Computed values

Compound & System & Functional & Remark & Result \\
\hline
Cu (111), bare & reaction [C6H6N]* + Si(NCO)4 → NCO* + [C6H6N]Si(NCO)3 at a full inhibitor layer of aniline (bound by aniline → C6H6N* + ½ H2; 5.4 per nm²), 1.48 nm² surface unit cell & r2SCAN+rVV10 & a surface atom is drawn up, over an unknown barrier; an unconfirmed saddle & shorter reacting Si-N distance at the transition state 1.73 Å; TS Si···N distance, longer reacting contact 2.68 Å; shorter reacting N-Cu distance at the transition state 1.93 Å; TS N···Cu distance, longer reacting contact 2.17 Å \\
W (110), bare & reaction [C6H6N]* + Si(OH)(OtBu)3 → OH* + [C6H6N]Si(OtBu)3* (Si(OH)(OtBu)3 = tris(tert-butoxy)(hydroxy)silane) at a full inhibitor layer of aniline (bound by aniline → C6H6N* + ½ H2; 2.7 per nm²), 1.48 nm² surface unit cell & r2SCAN+rVV10 & an unconfirmed saddle & reacting Si–N bond distance at the saddle point 2.10 Å; reacting Si–O bond distance at the saddle point 1.73 Å; reacting O–W bond distance at the saddle point 2.70 Å; reacting N–W bond distance at the saddle point 3.45 Å \\
Mo (110), bare & reaction Si(NCO)4 → Si(NCO)3* + NCO* at a full inhibitor layer of butanethiol (bound by BuSH → C4H9S* + ½ H2; 5.9 per nm²), 1.54 nm² surface unit cell & r2SCAN+rVV10 & the inhibitors move aside, over an unknown barrier & reacting Si–N bond distance at the saddle point 2.02 Å; reacting N–Mo bond distance at the saddle point 2.30 Å \\